Simulation summary

Ti$_{2}$CuSb$_{3}$ (#115) by r2SCAN meta-GGA (remark: the magnetic order is undecided) -> largest atomic moment 0.19 μB, magnetisation 0.05 T, size of the spin polarisation at Fermi level 14 %
KZnSb (#194) by HSE06 hybrid DFT -> calculated least direct gap 1.42 eV
Zr$_{2}$Sb$_{2}$S$_{7}$ (#164) by HSE06 hybrid DFT -> calculated least direct gap 0.99 eV
wurtzite BP (P63mc) by HSE06 hybrid DFT -> calculated band gap 1.68 eV [lab value: BP (adamantine, F-43m): band gap = 2.0 eV (300 K)]